Simulation summary

According to PBEsol, a Li atom occupying a Pd lattice site in Mg3Pd2Pt (P4/mmm, tetragonal) (with 5.56% lithium) has a density of states within about 0.4 eV of the Fermi energy of 0.267 states/eV per atom.
At the r2SCAN level, an As atom occupying a Ge lattice site in GeNiZr (P4/nmm, tetragonal) (substituted fraction x = 1/8) shows a density of states within about 0.4 eV of the Fermi energy of 0.517 states/eV per atom.